DFT results

Q: What does PBE give for CaZrNi$_2$Sb$_2$ (P$\bar{4}$m2)?
A: The crystal density is 6.63 g/cc, the cohesive energy E$_c$ is 4.51 eV atom⁻¹ and the total DOS at the Fermi energy is 0.26 per eV per atom.